According to PET-OMAD-S (machine-learned potential), orthorhombic Ga₃AlBAs₅ (space group #44) has a Debye temperature Θ_D from the average sound velocity of 357.5 K. According to DFT-PBEsol, cubic RhNiP (space group #216) has a Debye temperature Θ_D from the average sound velocity of 407.5 K. At the DFT-PBEsol level, tetragonal SrAcGaO₄ (space group #107) shows a Debye temperature Θ_D from the average sound velocity of 408.6 K. According to DFT-PBEsol, monoclinic RbGaCl₃ (space group #12) has a Debye temperature Θ_D from the average sound velocity of 105.4 K.